First-principles data

[PBE] InGa3Sb4 (11-20) (space group No. 160), 4.5 Å thick film: theoretical energy band gap = 0.97 eV [experimental value: bulk Ga0.75In0.25Sb (alloy, F-43m): band gap = 0.5 eV (polycrystal, 300 K, electrical and optical)]
[PBEsol] CsICl2 (space group R-3m), (11-20) surface, 6.0 Å film: E_vac − E_VBM = 5.99 eV
[PBEsol] TaN, (10-10)-oriented slab, thickness ~8 Å, W replacing the outermost Ta atoms: density of electronic states g(E) within roughly 0.2 eV on either side of the Fermi level = 0.753 states/eV per atom
[PBE] In3Ga2AlN6 (space group No. 8), neutral Ga-site vacancy (site 1 of 2), 36-atom simulation cell: average outward movement of the atoms coordinating the defect site = 0.292 Å, greatest distance moved by any host atom = 0.310 Å
[r2SCAN] MoSi3C4 (space group Cm), Ga substituting for Si (site 5 of 6), 1 in 12 (remark: doubtful: the cell isn't fully relaxed): density of electronic states g(E) within roughly 0.4 eV on either side of the Fermi level = 0.185 states/eV per atom
[MACE-MPA-0+D3(BJ) (machine-learned potential)] hexagonal perovskite RbNiCl3 (remark: not the ground state): C44 = 5.45 GPa, Poisson's ratio (Hill) = 0.301
[PET-MAD-S 1.6+D3(BJ) (machine-learned potential)] AgBiOCl2 (space group No. 63): cell volume per atom = 20.9 Å3/atom
[PBE] Ga2Al2P3As (010) (space group No. 8), 5.9 Å thick film: E_vac − E_VBM = 5.48 eV
[r2SCAN] GaP (space group No. 156), Pb atom occupying a Ga lattice site, substituted fraction x = 1/18: energy of substitution = 2.45 eV
[r2SCAN] ScAlN2 (110) (space group No. 123), 4.3 Å thick film: E_vac − E_VBM = 3.67 eV
[SevenNet-0+D3(BJ) (machine-learned potential)] ScAlTa2O8 (space group No. 44), P atom occupying an O lattice site (site 1 of 4), substituted fraction x = 1/24: energy of substitution = 7.63 eV
[PBEsol] CrF3 (space group No. 167), neutral H interstitial, 32-atom simulation cell: greatest distance moved by any host atom = 0.280 Å